Formula, Space group, System, Method, Result
WC, P-6m2, "vacancy-mediated migration of Cd, replacing carbon, with a carbon-site vacancy as its partner", r²SCAN, Bader charge on Cd at the saddle point -0.17 e; Cd magnetic moment at the saddle point 0 Bohr magnetons; transition-state relaxation volume 17.4 Å3; closest Cd-C contact in the saddle-point configuration 2.07 Å; closest Cd-W contact in the saddle-point configuration 2.35 Å
W, Im-3m, "vacancy-mediated migration of Cd, replacing tungsten, with a tungsten-site vacancy as its partner", r²SCAN, Bader charge on Cd in the most stable configuration -0.11 e; magnetic moment of Cd in the lowest-energy state 0 Bohr magnetons; ground-state relaxation volume -2.7 Å3; nearest cadmium-tungsten separation in the lowest-energy state 2.74 Å
V2N, P-31m, "Cd migration by the vacancy mechanism, on V's site, paired with a vacancy of V", r²SCAN, Bader charge on Cd at the saddle point 0.23 e; Cd magnetic moment at the saddle point 0 Bohr magnetons; transition-state relaxation volume 7.4 Å3; closest Cd-N contact in the saddle-point configuration 2.21 Å; closest Cd-V contact in the saddle-point configuration 2.65 Å
Mo3Al, Pm-3n, "Cd migration by the vacancy mechanism, on Mo's site, paired with a vacancy of Mo", r²SCAN, Bader charge on Cd in the most stable configuration -0.32 e; magnetic moment of Cd in the lowest-energy state 0 Bohr magnetons; ground-state relaxation volume -0.1 Å3; nearest cadmium-aluminum separation in the lowest-energy state 2.67 Å; nearest cadmium-molybdenum separation in the lowest-energy state 2.88 Å
OsAl, Pm-3m, Cd on Al's site, r²SCAN, Bader charge on Cd 0.32 e; μ(Cd) 0 Bohr magnetons; relaxation volume ΔV_rel 6.1 Å3; shortest cadmium-osmium distance 2.66 Å; shortest cadmium-aluminum distance 3.00 Å
MoN, Pnma, Cd-on-Mo substitution, r²SCAN, Bader charge on Cd 1.05 e; μ(Cd) 0 Bohr magnetons; relaxation volume ΔV_rel 5.0 Å3; shortest cadmium-nitrogen distance 2.25 Å; shortest cadmium-molybdenum distance 2.80 Å